When tetragonal Zn2PCl [No. 122] is calculated with r2SCAN+rVV10, the density is 3.81 g/cc, the formation energy ΔE_cp relative to the most competing phases is 23 meV atom⁻¹ and the cohesive energy E_c is 2.73 eV per atom.

When rhombohedral InIrB2O6 [No. 148] is calculated with DFT-r2SCAN, the density is 7.14 g/cc, the formation energy ΔE_cp relative to the most competing phases is 67 meV atom⁻¹ and the cohesive energy E_c is 5.82 eV per atom.

We ran DFT-r2SCAN on Cu2SiSe3 [Cc] and found that its density is 5.25 g/cc, its formation energy ΔE_cp relative to the most competing phases is 19 meV atom⁻¹ and its cohesive energy E_c is 3.69 eV per atom. In the lab, it shows a density of 5.237 g/cm³ (β, monoclinic, X-ray density).

We ran DFT-r2SCAN on rhombohedral Ta3Ni5O12 [No. 161] and found that its density is 8.01 g/cc, its formation energy ΔE_cp relative to the most competing phases is 105 meV atom⁻¹, its cohesive energy E_c is 6.12 eV per atom and its Fermi-level density of states is 0.51 per eV per atom.

When K2Si2O5 [P21/c] is calculated with DFT-r2SCAN, the density is 2.46 g/cc, the formation energy ΔE_cp relative to the most competing phases is -20 meV atom⁻¹ and the cohesive energy E_c is 5.54 eV per atom. In experiments on K2Si2O5 (orthorhombic), the density is 2.46 g/cm³.

When SrCa2Al2N4 [Pnna] is calculated with DFT-r2SCAN, the density is 3.55 g/cc, the formation energy ΔE_cp relative to the most competing phases is 12 meV atom⁻¹ and the cohesive energy E_c is 4.87 eV per atom.

We ran r2SCAN+U on Y16Ni15PoO56 [R-3m] and found that its density is 5.86 g/cc, its formation energy ΔE_cp relative to the most competing phases is 71 meV atom⁻¹ and its Fermi-level density of states is 0.15 per eV per atom.

When orthorhombic Ag [No. 38] (no spin) is calculated with r2SCAN+rVV10, the density is 10.41 g/cc, the cohesive energy E_c is 3.13 eV per atom and the Fermi-level density of states is 0.253 per eV per atom. Experimentally, Ag (Fm-3m) has a density of 10.49 g/cm³ (at STP) and a cohesive energy of 68 kcal/mol, or 2.95 eV per atom (at 0 K).